DFT results

formula, symmetry, case, method, remark, ΔE_sub [eV]
GeSi6, P1, "Sb(Ge) (site 1 of 2), site fraction 1/4", DFT-PBEsol, -, 0.85
MoTaS4, P-6m2, "Nb(Mo), site fraction 1/4", PET-OMat-S (machine-learned potential), doubtful: it includes the strain energy of another functional's geometry, -0.67